Simulation summary

LiFe2ZnAs2 [Pmma], (110) surface, 3.8 Å film; rVV10 (remark: doubtful: it includes the strain energy of another functional's geometry); surface energy: 1.2 J/m²
RbKNb₂O₆ [#123]; r2SCAN meta-GGA; volume: 13 Å³ per atom
RuNiAl₂ [#123], (110) slab, 12.6 Å thin film; LDA (VWN); density of states within about 0.2 eV of the Fermi level: 0.474 states/eV per atom
ordered WSe₁.₂₅Te₀.₇₅ [#8], niobium substitutional on tungsten (site 1 of 4), 1/8 substitution; rVV10; lattice constant a: 27.70 Å; lattice constant b: 3.467 Å; lattice constant c: 6.000 Å; mean distance from the doped site to its 6 nearest neighbours: 2.626 Å; change in volume per atom: 0.592 %
ordered Ge₀.₅Si₂.₅N₄ [#82], antimony substitutional on silicon (site 2 of 2), 1/10 substitution; RPBE; theoretical widest gap near the Fermi level: 1.177 eV; theoretical gap between filled and empty levels: 0.000 eV
MgPbSSe [#160], antimony substitutional on sulfur, 1/7 substitution; PET-OMat-S (machine-learned potential); substitution energy: 2.3 eV
Ba₅Al₅Pb [#187], lanthanum substitutional on barium (5-fold site), 1/15 substitution; r2SCAN meta-GGA; lattice constant a: 6.051 Å; lattice constant c: 11.17 Å; mean distance from the doped site to its 5 nearest neighbours: 3.404 Å; change in volume per atom: -1.855 %
CdS, (110)-cut slab, roughly 15 Å in thickness, outermost S sites occupied by Se; HSE06@PBE; theoretical band gap: 2.0 eV
MnFe, (101)-cut slab, approx. thickness: 8 Å, orientation: {111} (parent cubic basis), substitution: Pd for outermost Mn; GGA-PBEsol (remark: doubtful: the cells may be in different spin or electronic states, so their differences needn't come from the stated change); mean distance to the nearest neighbour: 2.371 Å; height between the outermost atoms: 6.559 Å; distance from a replaced site to the nearest atom of the rest of the film: 2.453 Å
ordered In₀.₇₅Ga₀.₂₅Se [#6]; PBE+D3(BJ); lattice constant a: 6.868 Å; lattice constant b: 3.957 Å; lattice constant c: 16.42 Å; density: 5.434 g/cm³; mean distance to the nearest neighbour: 2.587 Å; β of the conventional cell: 90.08 °
TiVSi₄ [#11], zinc substitutional on silicon (site 3 of 4), doped with 6.25% zinc; GGA-PBEsol; density of states within about 0.4 eV of the Fermi level: 0.395 states/eV per atom
HfTi3Si8 [Amm2]; PET-MAD-S 1.6 (machine-learned potential); shear modulus (Hill average): 98.26 GPa; Young's modulus (Hill average): 236.3 GPa; Poisson's ratio (Hill average): 0.202
Sr₃CuFe₂O₆ [#123], neutral oxygen vacancy (next to 2 Fe), 48 atoms/cell; r2SCAN meta-GGA; density of states within about 0.4 eV of the Fermi level: 0.239 states/eV per atom; spin polarisation near the Fermi level: -46.70 %; net spin moment of the cell: 28.05 μB; largest spin moment on one atom: 3.183 μB
NiCu₅ [#12], (100) slab, 6.1 Å thin film; DFT-LDA; work function: 5.2 eV
PdSeS [Pca21], neutral Pd vacancy, 24-atom cell; rev-vdW-DF2; density of states within about 0.4 eV of the Fermi level: 0.277 states/eV per atom
PaPt₃ [#194], (0001) slab, 7.5 Å thin film; r2SCAN+SOC; work function: 4.2 eV
ZnSb₂ [#205], (001) slab, 13.1 Å thin film; optB88-vdW; work function: 4.7 eV
ordered Ga₀.₁₂₅Al₀.₈₇₅P [#6], arsenic substitutional on phosphorus (site 4 of 6), 1/16 substitution; rVV10; theoretical widest gap near the Fermi level: 1.754 eV; theoretical gap between filled and empty levels: 1.754 eV
InGa3As3Sb [Cm], (010) surface, 4.2 Å film; WC (remark: doubtful: it includes the strain energy of another functional's geometry); surface energy: 0.5 J/m²
rhombohedral BaTiO₃, neutral titanium on the barium site, 35 atoms/cell; GGA-PBEsol; mean outward shift of the defect site's first shell of neighbours: -0.039 Å; largest shift of a host atom: 0.226 Å
Li₂AuNiO₄ [#119], (100) slab, 8.6 Å thin film; r2SCAN meta-GGA (remark: doubtful: it includes the strain energy of another functional's geometry); surface energy: 0.3 J/m²
BeCd4Se2Te3 [Cm]; PET-OMAD-S (machine-learned potential); lowest optical phonon at the zone centre (negative if imaginary): 28.79 cm⁻¹
InScO₃ [#12], (001) slab, 19.7 Å thin film; GGA-PBE (remark: doubtful: it includes the strain energy of another functional's geometry); surface energy: 0.7 J/m²
PdSb2 [Pa-3], (111) surface, 11.2 Å film; GGA-PBE; work function: 4.4 eV